DFT results

Task: estimate the PET-OMAD-S (machine-learned potential) result for delta-HfN (remark: without LO-TO splitting).
Answer: ω_max(Γ) 520 cm^-1

Task: estimate the GGA-PBEsol result for trigonal PdTe₂ in P-3m1 (remark: without LO-TO splitting).
Answer: ω_max(Γ) 185 cm^-1